{"formula": "CaBi2NiO6", "sg": "P21/c, #14", "xc": "r2SCAN+U", "volume [Å³ per atom]": 13.0}